(0 0 1) SrMo2O2(P2O7)2 surface [P2_1/c, monoclinic], top layer O, then O, P and O | r2SCAN+U | outer atoms move out from slab middle (O) 0.21 Å
copper rhodium tin sulfide CuRhSnS4 [Imma, orthorhombic], (0 1 1) face, top layer half a layer of Sn, then Cu | DFT (r2SCAN) | outer atoms move out from slab middle (Sn) 0.18 Å
PrVGe3 [P63/mmc], (0001) surface, ending in half a plane of V over PrGe3 | DFT (r2SCAN) | outer atoms move out from slab middle (V) -0.33 Å
DyCl3 [Cmcm], (010) surface, ending in Cl over 2 Cl | r2SCAN+rVV10 | outer atoms move out from slab middle (Cl) 0.02 Å
SrRh2(P2O7)2 [P-1], (-112) surface, ending in O over half a plane of O and O | DFT (r2SCAN) | outer atoms move out from slab middle (O) -0.43 Å
CoC2O4·2H2O [C2/c], (100) surface, ending in H over O | r2SCAN+U+rVV10 | outer atoms move out from slab middle (H) -0.09 Å
(1 0 0) PbFCl-type NdSF surface, top layer NdSF, then NdSF | DFT (r2SCAN) | outer atoms move out from slab middle (Nd) -0.06 Å | outer atoms move out from slab middle (S) 0.03 Å | outer atoms move out from slab middle (F) 0.96 Å
(1 1 2) ordered InSb0.5P0.5 surface [P-4m2, tetragonal], top layer In, then SbP | r2SCAN+rVV10 | outer atoms move out from slab middle (In) -0.55 Å
CuSeO4 [P21/m], (10-1) surface, ending in half a plane of Cu over O | DFT (r2SCAN) | outer atoms move out from slab middle (Cu) -1.21 Å
Ca-Zn-Sn compound CaZnSn [P6_3/mmc, hexagonal], (0001) face, top layer half a layer of Ca, then ZnSn | DFT (r2SCAN) | outer atoms move out from slab middle (Ca) -0.45 Å
(1 0 1) SnSbSe3 surface [P2_1/m, monoclinic], top layer Sb, then Se | r2SCAN+rVV10 | outer atoms move out from slab middle (Sb) -0.14 Å
MgAl2Se4 [R-3m], (0001) surface, ending in Se over Al | r2SCAN+rVV10 | outer atoms move out from slab middle (Se) 0.00 Å
Pb3SnTe4 [P4/mmm], (110) surface, ending in Pb3SnTe4 over Pb3SnTe4 | r2SCAN+rVV10 | outer atoms move out from slab middle (Pb) -0.14 Å | outer atoms move out from slab middle (Sn) -0.24 Å
(1 0 1) Rb2C6O4Br2·2H2O surface [P2_1/c, monoclinic], top layer Br, then half a layer of H and O | r2SCAN+rVV10 | outer atoms move out from slab middle (Br) 0.01 Å
TiRu3O8 [Immm], (010) surface, ending in O over O and TiRu3O4 | DFT (r2SCAN) | outer atoms move out from slab middle (O) -0.06 Å
barium lanthanum copper sulfide BaLaCuS3 [Pnma, orthorhombic], (1 0 0) face, top layer half a layer of Cu, then S, Ba, S, S, La, La, S, S, Ba, S and 2 Cu | DFT (r2SCAN) | outer atoms move out from slab middle (Cu) -0.47 Å
TbNiGe3 [Cmmm], (131) surface, ending in NiGe3 over 2 Tb | DFT (r2SCAN) | outer atoms move out from slab middle (Ni) -0.37 Å
Y3InO6 [R-3], (21-34) surface, ending in Y2O2 over O | DFT (r2SCAN) | outer atoms move out from slab middle (O) -0.07 Å
(1 0 2) ordered Mg0.5Zn0.5Te surface [I-42d, tetragonal], top layer Te, then Mg2Zn2Te2 | r2SCAN+rVV10 | outer atoms move out from slab middle (Te) 0.18 Å
praseodymium ruthenium phosphide PrRu2P2 [I4/mmm, tetragonal], (1 0 1) face, top layer P, then Ru | DFT (r2SCAN) | outer atoms move out from slab middle (P) -0.04 Å
barium bismuth aluminum sulfide Ba2BiAlS5 [Pnma, orthorhombic], (0 1 1) face, top layer BaS, then BiS2 | r2SCAN+rVV10 | outer atoms move out from slab middle (Ba) -0.16 Å | outer atoms move out from slab middle (S) -0.07 Å
zinc iron aluminum oxide Zn2FeAl3O8 [R-3m, rhombohedral], (01-12) face, top layer half a layer of Al2O4, then Zn | r2SCAN+U | outer atoms move out from slab middle (Al) -0.13 Å
IrF5 [C2/c], (110) surface, ending in F over F and F | r2SCAN+rVV10 | outer atoms move out from slab middle (F) 0.02 Å
La2Ga2Te [R-3m], (10-11) surface, ending in La over Ga | r2SCAN+rVV10 | outer atoms move out from slab middle (La) -0.22 Å